First-principles data

1. CuAlS2 (space group P-3m1): r²SCAN+rVV10 magnetization M 0.00 μB per atom
2. Pd-Cd compound PdCd3 (space group I4/mmm, no. 139): r2SCAN magnetization M 0.00 μB per atom
3. LiBiSeBr2 (space group Cmcm, no. 63): r²SCAN+D4 magnetization M 0.00 μB per atom
4. (H3O)Ge2H2Br (space group P3m1, no. 156): r²SCAN+rVV10 magnetization M 0.00 μB per atom
5. KNaZn2As2 (space group P-3m1): r2SCAN magnetization M 0.00 μB per atom
6. HoPd2Tl (space group Fm-3m): r2SCAN (remark: 4f moments left out) magnetization M 0.00 μB per atom
7. In-Sn compound In2Sn17 (space group P-1, no. 2): r²SCAN+rVV10 magnetization M 0.00 μB per atom
8. potassium palladium hydride (KPdH2) (space group Cmcm, no. 63): r²SCAN+rVV10 magnetization M 0.00 μB per atom
9. calcium lead molybdenum oxide (Ca2PbMoO6) (space group Pc, no. 7): r2SCAN magnetization M 0.00 μB per atom
10. YBr3(ClO2)2 (space group C2/m): r²SCAN+rVV10 magnetization M 0.00 μB per atom
11. Tl3(HPO3)(OH) (space group R3, no. 146): r²SCAN+rVV10 magnetization M 0.00 μB per atom
12. lead tin iodide (PbSnI4) (space group Pmm2, no. 25): HSE06+D3 magnetization M 0.00 μB per atom
13. Nb4HTe2 (space group P-4m2, no. 115): r²SCAN+rVV10 magnetization M 0.00 μB per atom
14. stannite Cu2ZnSiTe4: r²SCAN+rVV10 magnetization M 0.00 μB per atom
15. ζ-Ta4C3 (space group R-3m): r2SCAN magnetization M 0.00 μB per atom
16. zirconium indium carbide (Zr4InC3) (space group R-3m, no. 166): r2SCAN magnetization M 0.00 μB per atom
17. RbPb2Cl5 (space group I4/mcm): r²SCAN+rVV10 magnetization M 0.00 μB per atom
18. Y-Fe-Al compound YFe2Al10 (space group Cmcm, no. 63): r2SCAN magnetization M 0.00 μB per atom
19. LiTm2PS2 (space group R3m, no. 160): r2SCAN (remark: 4f moments left out) magnetization M 0.00 μB per atom
20. Zr2NBr2 (space group P-3m1): r²SCAN+rVV10 magnetization M 0.00 μB per atom
21. molybdenum technetium aluminum boride (MoTc3AlB4) (space group Pmm2, no. 25): r2SCAN magnetization M 0.00 μB per atom
22. Li-Rh-Ir compound Li2RhIr (space group Pnma, no. 62): r²SCAN+rVV10 magnetization M 0.00 μB per atom
23. Sc-Os-Ag compound Sc2OsAg (space group Fm-3m, no. 225): r2SCAN magnetization M 0.00 μB per atom
24. L21 Ru2FeSn: r2SCAN magnetization M 1.09 μB per atom; vs expt.: saturation moment per atom = 0.825 μB (Heusler, 77 K, in a field of 7 kOe)
25. calcium zinc silicide (CaZnSi) (space group F-43m, no. 216): r2SCAN magnetization M 0.00 μB per atom
26. KBaBi (space group P-62m): r²SCAN+rVV10 magnetization M 0.00 μB per atom
27. TaTeSe (space group Cm, no. 8): r²SCAN+rVV10 magnetization M 0.00 μB per atom
28. diplatinum silicide (space group Fm-3m, no. 225): r2SCAN magnetization M 0.00 μB per atom
29. SrCrTe2 (space group Cmcm): r²SCAN+rVV10 magnetization M 0.00 μB per atom
30. Ba-Ca-Pd compound BaCaPd4 (space group F-43m, no. 216): r2SCAN magnetization M 0.00 μB per atom
31. indium aluminum tungsten oxide (InAlWO6) (space group P42nm, no. 102): HSE06 magnetization M 0.00 μB per atom
32. BeHI (space group Pna21, no. 33): r²SCAN+rVV10 magnetization M 0.00 μB per atom